formula & symmetry & case & theory & volume [Å³ per atom] \\
\hline
MgN$_2$V & R$\bar{3}$m & ISPIN = 1 & r2SCAN & 9.1 \\
Ba$_3$Cu$_3$Ge$_{20}$ & Pm$\bar{3}$n & - & r2SCAN & 22.9 \\